compound, symmetry, system, method, result
Ge₂P₂Sr, "R3̄m, no. 166", -, LDA, density of states within about 0.2 eV of the Fermi level 0.061 states/eV per atom
LiNaRaSe₄Sn, "I4̄, no. 82", "(001)-plane biaxial strain: -2.4%, cell clamped out of plane", HSE06, calculated band gap 3.02 eV
BiBr₆CsSn, "P3̄1m, no. 162", -, r²SCAN, energy of formation -1.18 eV/atom
Mn8Co10NiPd, I4/mmm, at 7.5 GPa, mBEEF, net moment 1.84 μB/atom
In₂NbO₈Ta, "P2, no. 3", -2.4% equibiaxial strain in (010), PBEsol, "energy relative to the unstrained cell 12.65 meV/atom; mean in-plane stress, positive in tension -6.781 GPa"
Ga7AlSe5S3, P3m1, at 3 GPa, r2SCAN+D3(BJ), calculated smallest direct gap 1.807 eV
Cu₂GaSc₂, "P4/mbm, no. 127", -1.2% [110] uniaxial strain, r²SCAN, "uniaxial stress, positive in tension -1.454 GPa"
Cd₂Mg₂Se₃Te, "Pm, no. 6", -, HSE06, volume 29.2 Å³/atom
Fe2Pd8Ga, C2/m, -, r²SCAN, density of states within about 0.4 eV of the Fermi level 0.585 states/eV per atom; spin polarisation near the Fermi level -45.71 %; largest spin moment on one atom 3.380 μB
In₂RuZr₆, "P6̄2m, no. 189", -, SevenNet-l3i5 (machine-learned potential), lowest optical phonon at the zone centre (negative if imaginary) 47.32 cm⁻¹
Al₂MnV, "P4/mmm, no. 123", "(001)-plane biaxial strain: +3%, cell clamped out of plane", HSE06, calculated band gap 0.00 eV
BLa₃Pb, "Pm3̄m, no. 221", in the unit cell of Tm₃PbB, PBEsol, mean distance to the nearest neighbour 2.678 Å; mean distance from the La site to its 2 nearest neighbours 2.474 Å
Cu₅Si, "C2/m, no. 12", -, LDA, calculated band gap 0.00 eV
ZnAs2Te, R3m, -0.5% biaxial strain in the (0001) plane, HSE06+D3, "calculated smallest direct gap 1.104 eV; hole mass (harmonic mean over directions) 0.247 m_e; energy relative to the unstrained cell 0.510 meV/atom; mean in-plane stress, positive in tension -0.595 GPa"
Cu₅Ti, "F4̄3m, no. 216", +1% [110] uniaxial strain, EAM (force field), volume 13.2 Å³/atom
AgAlGeO₄, "I4̄, no. 82", "I4̄-type order, 33% pairs of dissimilar atoms", MACE-MPA-0 (machine-learned potential), elastic Debye temperature 303.7 K